PET-OMat-S (machine-learned potential) run on SrCaPb2TeSe3 [Pm] finished: K0 = 42 GPa
DFT (PBEsol) run on EuZn₃In [I4mm] finished: K0 = 61 GPa
SevenNet-l3i5 (machine-learned potential) run on RuIr4 [R-3m] finished: K0 = 351 GPa
DFT (PBEsol) run on ZnSiO3 [C2/m] finished: K0 = 180 GPa; vs experiment: ZnSiO3 (ilmenite): bulk modulus 216 GPa (K' assumed 4, static compression XRD)
SevenNet-l3i5 (machine-learned potential) run on Fe₈CoNi₃ [C2/m] finished: K0 = 156 GPa
SevenNet-0 (machine-learned potential) run on TaNbBi₂O₁₀ [Amm2] finished: K0 = 35 GPa
DFT (PBEsol) run on MgBe₂ZnSe₃S [Cm] finished: K0 = 69 GPa
PET-OMat-S (machine-learned potential) run on Sc₃CoNiPt [I4/mmm] finished: K0 = 116 GPa
PET-OMat-S (machine-learned potential) run on TaTi₂Ru [P4/mmm] finished: K0 = 170 GPa
DFT (r2SCAN) run on Y2Cu2Te3S [Cm] finished: K0 = 58 GPa
PET-MAD-S 1.6 (machine-learned potential) run on Ca₂YGa₃ [P4/mmm] finished: K0 = 43 GPa
DFT (PBEsol) run on Ba₄Zr₃PbO₁₂ [Im-3m] finished: K0 = 153 GPa
DFT (PBEsol) run on TiPtO₄ [I4₁md] finished: K0 = 244 GPa
DFT (PBEsol) run on CaGaP [P4/nmm] finished: K0 = 46 GPa
PET-MAD-S 1.6 (machine-learned potential) run on La₂CuAuZn₄Ge₂ [Amm2] finished: K0 = 83 GPa
PET-OMAD-S (machine-learned potential) run on HgBiP [P3m1] finished: K0 = 38 GPa
hybrid DFT (HSE06) run on Mg₃CdSTe₃ [R3m] finished: K0 = 42 GPa
DFT (PBEsol) run on Hf2TaNbC4 [Cmmm] finished: K0 = 290 GPa
DFT (PBEsol) run on MgCdZnS3 [Imm2] finished: K0 = 65 GPa
PET-MAD-S 1.6 (machine-learned potential) run on GaAl4N5 [I-4] finished: K0 = 194 GPa
PET-MAD-S 1.6 (machine-learned potential) run on NaAuCdSiS₂Se₂ [P1] finished: K0 = 32 GPa
DFT (r2SCAN) run on Ca₂Mg₂SiGe [Pmc2₁] finished: K0 = 52 GPa
DFT (PBEsol) run on Nb₆RhNi [Pm-3] finished: K0 = 209 GPa
DFT (LDA) run on KCaCoH₆ [F-43m] finished: K0 = 46 GPa